Calculated properties

| formula | symmetry | case | theory | remark | result |
|---|---|---|---|---|---|
| single Zn adatom on clean TaC(100) | - | - | transition-state theory on r2SCAN+rVV10 | this method missed its lab check on barriers; only a scale, as the barrier is under 3 kT | single-path hopping rate in the most favorable direction at 25 °C 5.2e+11 s⁻¹; single-path hopping rate in the most favorable direction at 100 °C 6e+11 s⁻¹; single-path hopping rate in the most favorable direction at 250 °C 7e+11 s⁻¹; single-path hopping rate in the most favorable direction at 400 °C 7.6e+11 s⁻¹ |
| gallium phosphide | - | Ag diffusing interstitially, path: the lowest for long-range travel, charge +1 | hybrid DFT (HSE06) | a rival form or path lies close; not checked against measurements | volume of migration, defined as +∂E<sub>m</sub>/∂p 3.1 Å3; strain derivative of the migration barrier for biaxial strain in the (001) plane (tensile positive) -19 meV/%; lower limit over orientations of the slope of hopping barrier versus tensile strain, uniaxial loading along [110] -27 meV/%; maximum strain derivative of the migration barrier over orientations, uniaxial stress along [110] (tensile strain positive) 8 meV/% |
| initially unpassivated gold (111) surface with fluorine adsorbed to an areal density of 20.6 atoms/nm² | - | removal of one surface atom as AuF3(g), 0.87 nm² slab cell | r2SCAN+rVV10 | not checked against measurements; a rebuilt layer, which a real surface needn't reach; an upper bound | removal energy at the easiest site found, with any ligands taken from the surface 2.90 eV |
| clean m-HfO<sub>2</sub>(-111) | - | one impact of a neutral 5 eV Cl atom, at normal incidence, lateral offsets 0.80 Å from O (1.2 Å down from the top) and 1.59 Å from Hf (1.2 Å down from the top), surface at 0 K, at F<sub>max</sub> on the projectile | DFT (r2SCAN) | not checked against measurements; one trajectory, not a mean | relative potential energy (reference: substrate at rest, projectile far from the surface) 2.97 eV |
| hexagonal tungsten carbide | P-6m2 | iron impurity atoms dissolved, chemical potentials bounded by the elemental phases or spontaneous vacancy formation, competing compounds not considered | PBEsol on r2SCAN geometries | the same calculation in r2SCAN missed its lab check | equilibrium activation energy Q for diffusion via W vacancies in the W-rich limit, measured from its lowest-energy site 10.37 eV; equilibrium E<sub>a</sub> for W-vacancy-assisted diffusion from the ground-state site, C-rich 9.88 eV |
| trigonal lanthanum oxide | P-3m1 | A-type structure, uniaxial tension along [2-1-10], all other stress components relaxed | DFT (r2SCAN) | past the first instability in r2SCAN | deformation energy ΔE at 7.5% strain in tension 23.3 meV atom⁻¹; deformation energy ΔE at 10% strain in tension 40.6 meV atom⁻¹; deformation energy ΔE at 12.5% strain in tension 62.1 meV atom⁻¹; deformation energy ΔE at 15% strain in tension 87.5 meV atom⁻¹; deformation energy ΔE at 17.5% strain in tension 116.2 meV atom⁻¹; deformation energy ΔE at 20% strain in tension 147.8 meV atom⁻¹ |
| Ge(100)-(2×1), with one H on each dimer atom | - | band of the skeletal bend at N bonded to two C and Ge (mixed with the skeletal bend at Ge bonded to three Ge and N; the higher in wavenumber of 2 such; one mode per cell) at the reacting site after the step Ge-H* + Hf(NEtMe)4 → Ge-NEtMe* + HfH(NEtMe)3, 1.3 nm² cell | rev-vdW-DF2 | the product may have lower forms | vibrational frequency in the harmonic approximation 361 cm⁻¹ |
| Ga7AlAs8 | F-43m | Co on Ga's site, an ordered alloy, on the 4a site with 4 As neighbours at a mean 2.46 Å | hybrid DFT (HSE06) | this method missed its lab check | upper limit of the stable charge-state range 0.00 e; minimum stable charge state -1 e |
| protolytic equilibrium [Ga(C<sub>10</sub>H<sub>13</sub>N<sub>2</sub>O<sub>8</sub>)(H<sub>2</sub>O)] ⇌ H⁺ + [Ga(C<sub>10</sub>H<sub>12</sub>N<sub>2</sub>O<sub>8</sub>)]⁻ + H<sub>2</sub>O in aqueous medium | - | ligand, in any protonation state: ethylenediaminetetraacetate | ωB97M-V/SMD//B3LYP-D4 with 12 explicit outer waters | this method missed its lab check; the method's mean absolute error on like measurements is 1.6 log units; a structure keeps a stray imaginary mode | pKa (25 °C) 1.7; ΔG° of reaction at 25 °C 9.4 kJ/mol |
| Si vacancy near the interface of pseudomorphic Ge on Si(001) | - | 3.4 Å into the Si from interface 1, at a site bonded to 4 Si, Fermi level at the VBM of Ge, against Si | DFT (r2SCAN) | one site in one model; a nearby site is lower; a lower state of another sort isn't counted; the defect moves or rebonds away from this site; not checked against measurements | formation energy (q = -1) 3.53 eV |
| atomic hydrogen bound to Ir(211) in the presence of 2.2 preadsorbed acac ligands per nm² | - | 1.82 nm² cell, acac: acetylacetonate | r2SCAN+rVV10//rev-vdW-DF2 | the same calculation in rev-vdW-DF2 missed its lab check on clean surfaces | energy of formation from H<sub>2</sub>(g) -0.63 eV |
| gaseous CH2CNCCH | - | 10 Pa mixed with 100 Pa of N<sub>2</sub> | unimolecular rate theory on CCSD(T)//PBE0-D3(BJ) | the same calculation in ωB97M-V missed its lab check on main-group rates; faster routes may be missing | log10 of the upper limit to the total single-step unimolecular decomposition rate in s⁻¹ at 100 °C -29.0; log10 of the upper limit to the total single-step unimolecular decomposition rate in s⁻¹ at 200 °C -19.1; log10 of the upper limit to the total single-step unimolecular decomposition rate in s⁻¹ at 300 °C -12.8; log10 of the upper limit to the total single-step unimolecular decomposition rate in s⁻¹ at 400 °C -8.5; lower bound on the temperature at which the total one-step unimolecular decomposition rate reaches 0.01 s⁻¹ 660 °C |
| HZO | Cmmm | Ag atom occupying a Zr lattice site | DD-RSH-CAM | - | luminescence band width at 300 K for capture of an electron by the defect with charge -2 0.71 eV |
| rutile (titanium dioxide) | - | Hg atom occupying a Ti lattice site, overall spin moment 1 μB when the defect charge is -1, 0 μB when it is -2 | DFT (r2SCAN) | one charge is never the lowest (negative U); depends on the cell's size | ΔQ in the one-dimensional configuration coordinate diagram (-1/-2) 1.93 amu^½ Å; max. atomic displacement, -1/-2 0.15 angstrom |
| silicon | - | Fe-Au pair (Fe<sub>i</sub>–Au<sub>Si</sub>), charge +1, spin 1, about Cs symmetry, nucleus: Si with 4 Si at 2.35 to 2.36 Å, 4.94 Å from the atom with the most spin | hybrid DFT (HSE06) | may be spin-contaminated | net spin within the atom's Voronoi cell -0.029 electrons; site-projected net spin of s character (PAW sphere) -0.003 electrons; p-orbital spin population in the atom's PAW sphere -0.013 electrons |
| zero-bias MIM junction of FE Hf<sub>0.5</sub>Zr<sub>0.5</sub>O<sub>2</sub>(001) (Pca2_1) with W(110) on both sides | - | 8 cation planes thick, ordered alloy, bcc W strained to fit the film, abrupt single-domain model, polarization counted from cubic fluorite, with 1 O removed for each outermost cation at its top interface, at the bottom electrode | PBEsol with a finer k-mesh on r2SCAN+rVV10 geometries | the same calculation in r2SCAN+rVV10 missed its lab check; includes any change in the interface's bonding | change in electron Schottky barrier height on polarization reversal (P away from minus toward the electrode) -0.62 eV |
| bare TiN(100) + 22.4 H/nm² | - | recoil ejection of NH3 from the surface, COM kick to NH<sub>3</sub> along the outward normal, 1 N-Ti bond to slab, group's N at depth 0.64 Å from topmost atom, A<sub>cell</sub> = 0.71 nm², T = 0 K | r2SCAN molecular dynamics | not checked against measurements | estimated residual outward kinetic energy of NH<sub>3</sub> after escape, for a recoil energy of 1.227 eV 0.07 eV; estimated residual outward kinetic energy of NH<sub>3</sub> after escape, for a recoil energy of 1.911 eV 0.74 eV |
| Si–H oxidation in SiH(SiH<sub>3</sub>)<sub>2</sub>–H (Si cluster model) by H<sub>2</sub>O<sub>2</sub>(aq) | - | multistep oxidation in 1 M etchant with 4 extra explicit solvent waters | DLPNO-CCSD(T)/CBS//B3LYP-D4 plus ωB97M-V/SMD solvation | this method missed its lab check; the change with temperature is unreliable | base-10 logarithm of the per-bond Eyring rate in s⁻¹ at 80 °C and an etchant concentration of 1 mol L⁻¹ -10.0 |
| gaseous MnCp(CO)2(OH2) | - | name: aquadicarbonyl(cyclopentadienyl)manganese | G0W0@ωB97X-D3(BJ)//ωB97X-D3(BJ) | not checked against measurements | ionization energy of occupied level 1, counted from the highest, degenerate levels grouped 6.8 eV; ionization energy of occupied level 2, counted from the highest, degenerate levels grouped 7.2 eV; ionization energy of occupied level 3, counted from the highest, degenerate levels grouped 7.4 eV; ionization energy of occupied level 4, counted from the highest, degenerate levels grouped 9.2 eV; ionization energy of occupied level 5, counted from the highest, degenerate levels grouped 12.7 eV; ionization energy of occupied level 6, counted from the highest, degenerate levels grouped 13.1 eV |
| α-cristobalite SiO<sub>2</sub>(101) surface with 4.9 single silanol groups per nm² | - | band of the Si-O stretch of OH bonded to In and Si (mixed with the motion of the slab's own bonds; one mode per cell) at the reacting site before the step In-O-H* + HfCl4 → In-O-HfCl3* + HCl (earlier: InMe3 binds at O-H and loses Me as CH4, then H2O replaces the grafted group's Me with OH, releasing CH4 (twice)), 1.6 nm² per periodic cell | rev-vdW-DF2 | not checked against measurements | IR intensity per cell with the field normal to the surface 18 km/mol |
| gallium nitride | - | Sc-Li pair (Sc<sub>Ga</sub>–Li<sub>Ga</sub>), charge -1, spin 1/2, about C1 symmetry, nucleus: Ga with 4 N at 1.94 to 1.95 Å, 3.51 Å from the atom with the most spin | PBEsol on HSE06 geometries | the isotropic part lacks core polarization | isotropic hyperfine parameter a(⁶⁹Ga) -13.0 MHz; dipolar hyperfine coupling T(⁶⁹Ga) (A∥ = A<sub>iso</sub> + 2T) 0.49 MHz |
| corundum (alumina) | - | H-Hf pair (H<sub>i</sub>–Hf<sub>Al</sub>), charge +1, spin 1/2, about C1 symmetry, nucleus: O with 1 H at 1.78 Å and 4 Al at 1.89 to 2.01 Å, 1.78 Å from the atom with the most spin | DD-PBE0 on HSE06 geometries | this charge is never the stable one | isotropic ¹⁷O hyperfine constant A<sub>iso</sub> -59.9 MHz; electron–nuclear dipolar coupling constant T for ¹⁷O (A∥ = A<sub>iso</sub> + 2T) -18.8 MHz; C<sub>Q</sub>(¹⁷O) 1.63 MHz; net spin within the atom's Voronoi cell 0.106 electrons |
| Mo occupying Al sites at the coincidence-lattice interface of Al<sub>3</sub>Sc(111) against N-terminated TaN(0001) (WC structure) | - | Γ = 1/0.87 atoms/nm², 1:4 interface supercell, twisted by 0°, TaN lattice strained -1.6% and -1.6% | DFT (PBEsol) | not checked against measurements; an idealized interface, with no sites tried inside the TaN; a lower, rearranged form isn't counted | minimum segregation energy over all sites, relative to a substitutional site in bulk Al<sub>3</sub>Sc (negative if bound) -0.24 eV |
| TaB2 | P6/mmm | interstitial In | RPBE on r2SCAN geometries | not checked against measurements; it pushes an atom of B off its site | E<sub>sol</sub>(In) vs. bulk In 12.27 eV |